First-principles data

| Crystal | System | Theory | Remark | Transition level above valence band of Si0.25Ge0.75 (+1/0) [eV] | Transition level below conduction band of Si0.25Ge0.75 (+1/0) [eV] | Transition level above valence band of amorphous SiO2 (+1/0) [eV] | Transition level below conduction band of amorphous SiO2 (+1/0) [eV] |
|---|---|---|---|---|---|---|---|
| interstitial H near the interface of SiO2 on relaxed Si0.25Ge0.75(001) | d = 2.8 Å from interface 2 into a-SiO$_2$, bonding: 1 Ge (q = +1), 1 H (q = -1) | HSE06 hybrid DFT | one site in one model; the defect moves or rebonds away from this site; its depth differs with its charge; this method missed its lab check | 0.13 | 0.70 | 4.52 | 2.96 |